{"formula": "oxygen vacancy with an added chlorine atom near the interface of monoclinic HfO2(001) deposited on amorphous SiO2", "case": "m-HfO2 side of interface 1, defect-interface separation 0.2 Å", "xc": "TASK", "remark": "one site in one model; shallow levels aren't counted; the defect moves or rebonds away from this site; includes a wider rearrangement of the stack; its depth differs with its charge", "stable charge with the Fermi level at the VBM of monoclinic HfO2 [e]": 1, "stable charge with the Fermi level at the CBM of monoclinic HfO2 [e]": -1}